Calculated properties

GaZn<sub>6</sub>Au<sub>6</sub> (#191) by r²SCAN => nearest neighbours (Zn–Zn) 2.62 Å, nearest neighbours (Au–Zn) 2.70 Å, nearest neighbours (Au–Ga) 3.01 Å
Pt<sub>2</sub>Zr<sub>2</sub>Sr (#139) by r²SCAN => nearest neighbours (Pt–Pt) 2.69 Å, nearest neighbours (Zr–Pt) 2.71 Å, nearest neighbours (Sr–Pt) 3.58 Å
GaLiCl<sub>4</sub> (#14) by r²SCAN => nearest neighbours (Ga–Cl) 2.16 Å, nearest neighbours (Li–Cl) 2.47 Å
Bi<sub>2</sub>Ti<sub>8</sub>Sb (#12) by r²SCAN => nearest neighbours (Ti–Ti) 2.74 Å, nearest neighbours (Ti–Sb) 2.80 Å, nearest neighbours (Ti–Bi) 2.85 Å
Zn<sub>5</sub>Ag<sub>5</sub>Ba<sub>2</sub> (#47) by r²SCAN => nearest neighbours (Ag–Zn) 2.74 Å, nearest neighbours (Ag–Ag) 2.90 Å, nearest neighbours (Ba–Ag) 3.27 Å
In<sub>12</sub>MgLa<sub>3</sub> (#123) by r²SCAN => nearest neighbours (In–In) 3.18 Å, nearest neighbours (Mg–In) 3.18 Å, nearest neighbours (La–In) 3.35 Å
Au<sub>2</sub>SrSb<sub>2</sub> (#129) by r2SCAN+rVV10 => nearest neighbours (Au–Sb) 2.64 Å, nearest neighbours (Sr–Au) 3.55 Å
Rb3Li2VF8 (P-3m1) by r2SCAN+U => nearest neighbours (Li–F) 1.72 Å, nearest neighbours (V–F) 1.94 Å, nearest neighbours (Rb–F) 2.59 Å
ReYbCa<sub>2</sub>O<sub>6</sub> (#14) by r²SCAN => nearest neighbours (Re–O) 1.94 Å, nearest neighbours (Yb–O) 2.21 Å, nearest neighbours (Ca–O) 2.34 Å
Ce3PuO4Cl4 (P4mm) by r2SCAN+U => nearest neighbours (Pu–O) 2.35 Å, nearest neighbours (Ce–O) 2.36 Å, nearest neighbours (Pu–Cl) 3.10 Å, nearest neighbours (Ce–Cl) 3.15 Å
CsPbFe2Br8 (Cm) by r2SCAN+U+rVV10 => nearest neighbours (Fe–Br) 2.34 Å, nearest neighbours (Pb–Br) 2.90 Å, nearest neighbours (Cs–Br) 3.59 Å
Sr2InTeSe5 (Cmc21) by r2SCAN+rVV10 => nearest neighbours (In–Se) 2.57 Å, nearest neighbours (Te–Se) 2.59 Å, nearest neighbours (Sr–Se) 3.13 Å
Ti<sub>5</sub>S<sub>8</sub> (#8) by r2SCAN+rVV10 => nearest neighbours (Ti–S) 2.37 Å
Sc<sub>2</sub>SiTe (#166) by r²SCAN => nearest neighbours (Sc–Si) 2.72 Å, nearest neighbours (Sc–Te) 2.99 Å
SnSc<sub>3</sub> (#194) by r²SCAN => nearest neighbours (Sc–Sc) 3.14 Å, nearest neighbours (Sc–Sn) 3.17 Å
Ga<sub>9</sub>Pd<sub>3</sub>La<sub>2</sub> (#15) by r²SCAN => nearest neighbours (Pd–Ga) 2.63 Å, nearest neighbours (La–Ga) 3.11 Å
AcRbTe<sub>2</sub>O<sub>8</sub> (#12) by r²SCAN => nearest neighbours (Te–O) 1.83 Å, nearest neighbours (Ac–O) 2.45 Å, nearest neighbours (Rb–O) 2.85 Å
Rb<sub>4</sub>O<sub>2</sub>Br<sub>3</sub> (#15) by r2SCAN+rVV10 => nearest neighbours (O–O) 1.34 Å, nearest neighbours (Rb–O) 2.87 Å, nearest neighbours (Rb–Br) 3.31 Å
MoK<sub>3</sub>F<sub>7</sub> (#8) by r2SCAN+U => nearest neighbours (Mo–F) 2.01 Å, nearest neighbours (K–F) 2.56 Å
Tb<sub>2</sub>PrCs<sub>3</sub>S<sub>6</sub> (#12) by r2SCAN+rVV10 => nearest neighbours (Tb–S) 2.78 Å, nearest neighbours (Pr–S) 2.87 Å, nearest neighbours (Cs–S) 3.43 Å
Zn<sub>4</sub>Sc<sub>3</sub>La (#123) by r²SCAN => nearest neighbours (Sc–Zn) 2.86 Å, nearest neighbours (La–Zn) 3.12 Å
NpEuBa<sub>2</sub>O<sub>6</sub> (#14) by r²SCAN => nearest neighbours (Np–O) 2.10 Å, nearest neighbours (Eu–O) 2.36 Å, nearest neighbours (Ba–O) 2.68 Å
Y<sub>2</sub>LaSr<sub>3</sub>Te<sub>6</sub> (#12) by r2SCAN+rVV10 => nearest neighbours (Y–Te) 3.12 Å, nearest neighbours (La–Te) 3.22 Å, nearest neighbours (Sr–Te) 3.22 Å
InMgKAs<sub>2</sub> (#12) by r2SCAN+rVV10 => nearest neighbours (Mg–As) 2.62 Å, nearest neighbours (In–As) 2.64 Å, nearest neighbours (K–As) 3.28 Å